crystal & symmetry & functional & electronic DOS in a window of about ±0.4 eV centered on the Fermi energy [states/eV per atom] \\
\hline
NbMoC$_2$ (niobium molybdenum carbide) & P$\bar{3}$m1 & r2SCAN meta-GGA & 0.599 \\